formula, case, functional, shortest S-Rh bond length between adsorbate and surface [Å]
"atomic S/Rh(111), clean surface", coverage of 1.01 nm⁻², r2SCAN+rVV10, 2.23